Relaxed structures from a DFT study of the aqueous equilibrium [Co(NH2OH)2(H2O)4]²⁺ + NH2OH ⇌ [Co(NH2OH)3(H2O)3]²⁺ + H2O; ligand, in any protonation state: hydroxylamine

They can include metastable forms and fragments. Learned potentials proposed many of the starting structures.

A dissolved species (1 Co, 15 H, 3 N and 6 O atoms, charge +2, quartet), relaxed in B3LYP-D4 in a continuum of water:
25
pbc="F F F"
Co 0.014 0.225 0.122
N -1.735 1.048 -0.862
O -2.499 0.036 -1.508
H -2.364 1.501 -0.19
H -1.522 1.754 -1.574
N 1.26 0.814 -1.531
O 2.63 0.773 -1.157
H 1.054 1.76 -1.873
H 1.125 0.17 -2.319
N -0.663 -2.621 0.061
O -0.495 -1.533 -0.785
H -1.324 -3.301 -0.345
H 0.233 -3.108 0.222
O 0.289 2.099 1.116
O -1.099 -0.484 1.863
O 1.713 -0.647 1.11
H -1.944 -0.772 -1.357
H 3.165 0.961 -1.948
H -1.03 -2.309 0.98
H 0.832 2.084 1.921
H 0.622 2.843 0.59
H -0.635 -0.452 2.715
H -1.967 -0.079 2.023
H 1.822 -0.45 2.054
H 2.517 -0.314 0.672

A dissolved species (1 Co, 15 H, 3 N and 6 O atoms, charge +2, quartet), relaxed in B3LYP-D4 in a continuum of water:
25
pbc="F F F"
Co -0.411 0.085 0.054
N -1.985 -1.363 -0.123
O -1.525 -2.664 0.231
H -2.767 -1.16 0.508
H -2.386 -1.436 -1.065
N 1.988 -1.38 0.647
O 0.839 -1.548 -0.114
H 1.862 -1.714 1.615
H 2.211 -0.358 0.671
N 1.657 2.009 -0.794
O 1.276 1.256 0.309
H 1.206 1.651 -1.657
H 2.679 1.979 -0.926
O -0.299 0.388 -2.125
O -1.689 1.798 0.052
O -0.49 -0.011 2.21
H -0.541 -2.548 0.248
H 2.78 -1.893 0.234
H 1.387 2.999 -0.682
H -1.07 0.783 -2.562
H -0.094 -0.415 -2.631
H -1.771 2.267 0.898
H -2.598 1.678 -0.268
H 0.196 0.498 2.671
H -0.456 -0.9 2.597

A dissolved species (1 Co, 15 H, 3 N and 6 O atoms, charge +2, quartet), relaxed in B3LYP-D4 in a continuum of water:
25
pbc="F F F"
Co 0.355 -0.508 0.222
N -1.517 -0.358 1.284
O -1.914 1.013 1.309
H -2.293 -0.862 0.843
H -1.486 -0.682 2.258
N -1.635 0.646 -1.706
O -0.277 0.39 -1.565
H -1.802 1.292 -2.492
H -2.037 1.078 -0.851
N 1.056 2.264 -0.105
O 0.679 1.41 0.929
H 0.732 3.225 0.075
H 0.627 1.907 -0.992
O 2.273 -0.55 -0.772
O -0.074 -2.466 -0.521
O 1.213 -1.438 1.968
H -1.037 1.476 1.231
H -2.165 -0.218 -1.901
H 2.081 2.288 -0.213
H 2.86 -1.279 -0.516
H 2.223 -0.592 -1.741
H -0.335 -2.502 -1.456
H -0.729 -3 -0.044
H 1.023 -0.994 2.81
H 2.179 -1.541 1.948

A dissolved species (1 Co, 15 H, 3 N and 6 O atoms, charge +2, quartet), relaxed in B3LYP-D4 in a continuum of water:
25
pbc="F F F"
Co 0.474 0.58 -0.186
N 0.096 -1.036 2.189
O 0.937 -1.029 1.078
H 0.569 -0.648 3.019
H -0.744 -0.445 1.967
N 0.01 -2.077 -1.247
O -0.402 -0.775 -1.525
H 0.74 -2.387 -1.906
H -0.777 -2.738 -1.317
N -2.405 0.286 -0.028
O -1.378 0.759 0.786
H -2.919 1.061 -0.471
H -3.082 -0.27 0.515
O 2.409 0.372 -1.087
O 0.009 2.155 -1.567
O 1.271 2.02 1.189
H 3.045 -0.153 -0.575
H -0.195 1.856 -2.468
H 1.864 1.657 1.867
H -1.979 -0.316 -0.777
H 2.403 -0.026 -1.972
H 0.603 2.527 1.678
H 0.399 -2.096 -0.271
H -0.74 2.716 -1.309
H -0.207 -1.993 2.419

A dissolved species (1 Co, 15 H, 3 N and 6 O atoms, charge +2, doublet), relaxed in B3LYP-D4 in a continuum of water:
25
pbc="F F F"
Co -0.033 0.151 0.052
N -1.775 -0.655 0.553
O -2.154 -1.764 -0.245
H -1.765 -0.987 1.525
H -2.538 0.029 0.486
N -0.16 1.42 1.564
O -0.946 2.581 1.327
H -0.554 0.988 2.408
H 0.776 1.752 1.827
N 1.188 -1.84 -1.508
O 0.021 -1.086 -1.456
H 1.966 -1.288 -1.903
H 1.047 -2.67 -2.1
O 1.149 -1.373 1.27
O 1.75 0.884 -0.543
O -1.085 1.752 -1.24
H -1.395 -1.824 -0.885
H -1.137 2.54 0.361
H 1.463 -2.141 -0.553
H 0.651 -1.87 1.937
H 1.937 -1.045 1.733
H 2.377 1.157 0.148
H 1.689 1.64 -1.15
H -0.551 2.156 -1.943
H -1.92 1.494 -1.664

A dissolved species (1 Co, 15 H, 3 N and 6 O atoms, charge +2, doublet), relaxed in B3LYP-D4 in a continuum of water:
25
pbc="F F F"
Co 0.076 0.012 0.311
N 0.119 -1.841 -0.368
O -1.182 -2.388 -0.508
H 0.58 -1.882 -1.285
H 0.65 -2.438 0.276
N -1.01 0.53 -1.262
O -0.341 0.212 -2.473
H -1.898 0.012 -1.248
H -1.244 1.529 -1.289
N 0.064 1.869 1.006
O 0.954 2.767 0.356
H 0.31 1.881 2.003
H -0.863 2.302 0.935
O 1.987 0.56 -0.824
O -1.723 -0.497 1.569
O 1.213 -0.605 1.866
H -1.082 -3.304 -0.826
H -0.934 0.457 -3.206
H 1.543 2.174 -0.165
H 2.816 0.106 -0.608
H 1.844 0.431 -1.777
H -2.437 0.16 1.576
H -2.109 -1.284 1.148
H 0.701 -0.722 2.684
H 1.965 -0.039 2.108

A dissolved species (1 Co, 15 H, 3 N and 6 O atoms, charge +2, doublet), relaxed in B3LYP-D4 in a continuum of water:
25
pbc="F F F"
Co 0.052 -0.243 0.167
N -1.513 0.952 0.407
O -1.48 1.641 1.645
H -1.558 1.651 -0.345
H -2.381 0.403 0.371
N -0.296 -0.277 -1.787
O -0.489 1.032 -2.302
H 0.474 -0.706 -2.315
H -1.141 -0.826 -1.993
N 1.614 -1.438 -0.056
O 2.779 -0.826 -0.592
H 1.403 -2.226 -0.678
H 1.885 -1.853 0.844
O 0.376 -0.214 2.153
O -1.207 -2.103 0.48
O 1.491 1.52 -0.148
H -0.192 0.488 2.527
H -2.067 -2.094 0.03
H 1.204 2.091 -0.879
H 2.593 0.138 -0.513
H -2.347 2.064 1.778
H 1.651 2.109 0.606
H -1.422 -2.23 1.418
H -0.713 0.944 -3.246
H 1.282 0.004 2.428

A dissolved species with 12 outer waters (1 Co, 39 H, 3 N and 18 O atoms, charge +2, quartet), relaxed in B3LYP-D4 in a continuum of water:
61
pbc="F F F"
Co 0.35 -0.295 0.659
N -1.373 0.767 -0.113
O -2.262 -0.128 -0.789
H -1.923 1.204 0.634
H -1.143 1.51 -0.79
N 1.326 0.155 -1.198
O 2.534 -0.568 -1.388
H 1.544 1.153 -1.278
H 0.7 -0.075 -1.976
N -0.502 -3.114 0.588
O -0.463 -1.978 -0.215
H -0.674 -3.956 -0.015
H 0.397 -3.231 1.082
O 1.059 1.488 1.58
O -0.568 -0.941 2.486
O 2.076 -1.449 1.313
H -1.859 -1.018 -0.609
H 2.83 -0.343 -2.313
H -1.239 -3.031 1.303
H 1.836 1.286 2.15
H 1.31 2.227 0.958
H -0.084 -0.691 3.303
H -1.471 -0.549 2.621
H 2.505 -0.95 2.048
H 2.694 -1.4 0.562
O -4.535 0.261 0.78
H -3.849 0.072 0.102
H -4.966 1.076 0.481
O -0.388 2.904 -1.972
H -0.947 3.641 -2.26
H -0.074 2.468 -2.803
O -1.355 -0.46 -3.558
H -1.75 -0.234 -2.692
H -0.839 -1.28 -3.372
O 1.526 3.488 -0.123
H 0.872 3.335 -0.851
H 2.395 3.494 -0.553
O 0.091 -2.686 -2.731
H -0.021 -2.388 -1.786
H 1.04 -2.612 -2.912
O 2.834 0.288 3.289
H 3.674 0.509 3.716
H 2.15 0.252 4
O -2.885 0.352 3.016
H -2.382 1.189 3.097
H -3.482 0.443 2.239
O -0.716 -5.059 -1.441
H -0.459 -4.381 -2.105
H -1.603 -5.348 -1.704
O 2.907 0.218 -3.932
H 3.601 0.883 -4.059
H 2.056 0.7 -4.079
O -0.845 2.235 3.451
H -0.822 3.184 3.643
H -0.195 2.091 2.722
O 0.558 0.233 4.762
H 0.034 1.037 4.538
H 0.339 0.005 5.678
O 0.44 1.45 -4.156
H -0.237 0.733 -4.004
H 0.233 1.828 -5.024

A dissolved species with 12 outer waters (1 Co, 39 H, 3 N and 18 O atoms, charge +2, quartet), relaxed in B3LYP-D4 in a continuum of water:
61
pbc="F F F"
Co -0.42 -0.131 0.103
N -2.411 -0.159 0.961
O -2.765 1.131 1.458
H -3.157 -0.427 0.311
H -2.471 -0.808 1.752
N -2.186 1.241 -1.968
O -0.848 1.003 -1.635
H -2.23 1.683 -2.915
H -2.63 1.871 -1.284
N 0.143 2.74 0.202
O -0.246 1.716 1.067
H -0.254 3.641 0.499
H -0.203 2.487 -0.751
O 1.631 -0.174 -0.631
O -0.811 -1.949 -0.971
O 0.215 -1.23 1.854
H -1.901 1.626 1.38
H -2.723 0.34 -2.002
H 1.191 2.797 0.168
H 2.201 -0.604 0.05
H 1.662 -0.759 -1.427
H -0.128 -2.063 -1.678
H -0.763 -2.734 -0.368
H -0.111 -0.927 2.741
H 1.201 -1.246 1.909
O -0.597 -0.367 4.289
H -1.516 0.006 4.331
H -0.52 -0.986 5.031
O 0.412 0.637 -3.947
H 0.014 0.794 -3.04
H 1.203 1.197 -3.981
O 2.912 -1.071 1.609
H 3.581 -1.752 1.773
H 3.234 -0.236 2.038
O -3.304 -1.345 -1.941
H -3.503 -1.732 -2.806
H -2.433 -1.722 -1.673
O -3.076 0.733 4.184
H -3.055 0.988 3.232
H -3.14 1.57 4.669
O 3.383 1.396 2.597
H 2.51 1.585 3.044
H 4.078 1.68 3.209
O -0.706 -3.707 1.08
H -0.006 -4.377 1.093
H -0.321 -2.918 1.53
O 1.178 -1.761 -2.797
H 1.75 -2.403 -3.281
H 0.962 -1.026 -3.415
O -1.896 2.051 -4.689
H -1.713 2.984 -4.879
H -1.013 1.619 -4.655
O 0.909 1.865 3.505
H 0.482 1.862 2.609
H 0.5 1.091 3.947
O 2.9 2.305 0.004
H 3.168 2.052 0.917
H 2.627 1.457 -0.403
O 2.759 -3.57 -4.145
H 2.552 -4.49 -3.917
H 3.704 -3.477 -3.941

A dissolved species with 12 outer waters (1 Co, 39 H, 3 N and 18 O atoms, charge +2, doublet), relaxed in B3LYP-D4 in a continuum of water:
61
pbc="F F F"
Co 0.305 -0.468 0.213
N 0.044 -2.427 0.213
O -1.318 -2.809 0.149
H 0.534 -2.851 -0.584
H 0.448 -2.836 1.063
N -1.025 -0.306 -1.237
O -0.498 -0.493 -2.543
H -1.75 -1.019 -1.091
H -1.485 0.615 -1.223
N 0.603 1.495 0.242
O 1.75 1.936 -0.486
H 0.743 1.817 1.206
H -0.187 2.034 -0.124
O 1.973 -0.524 -1.375
O -1.478 -0.198 1.651
O 1.654 -0.705 1.709
H -1.336 -3.804 0.082
H -1.164 -0.087 -3.165
H 2.054 1.11 -0.951
H 2.6 -1.296 -1.32
H 1.41 -0.651 -2.161
H -1.963 0.644 1.412
H -2.096 -0.929 1.495
H 1.185 -0.626 2.58
H 2.353 -0.002 1.741
O -4.767 -0.636 -3.849
H -5.357 -0.321 -3.145
H -4.634 -1.577 -3.652
O -2.432 0.762 -3.897
H -2.283 1.058 -4.808
H -3.283 0.253 -3.908
O -2.59 2.135 0.983
H -1.981 2.779 1.42
H -2.48 2.287 0.018
O -1.359 -5.48 -0.024
H -0.892 -5.909 0.711
H -0.921 -5.817 -0.822
O 1.18 2.384 3.421
H 0.802 1.514 3.675
H 2.024 2.164 2.977
O 3.349 1.423 1.822
H 3.192 1.816 0.941
H 4.311 1.366 1.928
O 3.125 -3.065 1.544
H 2.637 -2.227 1.709
H 3.894 -3.036 2.134
O -2.124 2.574 -1.759
H -2.337 2.035 -2.551
H -1.248 2.98 -1.96
O 0.09 -0.159 3.824
H -0.671 -0.206 3.192
H -0.146 -0.692 4.598
O 3.559 -2.664 -1.117
H 4.498 -2.512 -1.299
H 3.505 -2.859 -0.147
O -0.809 3.866 2.205
H -0.087 3.372 2.665
H -1.201 4.435 2.885
O 0.4 3.669 -2.26
H 1.026 3.105 -1.758
H 0.656 3.561 -3.189
